First-principles data

BiMg2VO6 (Cmcm) was studied in r2SCAN, where its net moment equals 0.00 μB/atom. BaCu2S2 (C2/m) was studied in r2SCAN+rVV10, where its net moment equals 0.00 μB/atom. potassium magnesium chloride (Pnma) was studied in r2SCAN, where its net moment equals 0.00 μB/atom. LuMoCS (Pmmn) was studied in PBE, where its net moment equals 0.00 μB/atom. Within r2SCAN, ScUO3 (Imma) is found to have a net moment of 0.60 μB/atom. Within r2SCAN, Fe8As (R-3) is found to have a net moment of 2.33 μB/atom. Within r2SCAN, Re6BeB2 (Pbcn) is found to have a net moment of 0.00 μB/atom. Within r2SCAN, LaRu2P2 (I4/mmm) is found to have a net moment of 0.00 μB/atom.